First-principles data

amorphous HfO₂ bearing 6.7 OH groups per square nanometer, Cl atom (bonded to Ta, and to Hf of the surface) of intact adsorbed TaCl5, coverage 0.84 per nm²; PBEsol ΔSCF on r2SCAN+rVV10 geometries (remark: not checked against measurements; one small patch, and a learned potential made the glass; a bond of the surface opens); Cl 2p3/2 chemical shift referenced to gas-phase TaCl₅, mean of 5 Cl bonded to Ta -2.65 eV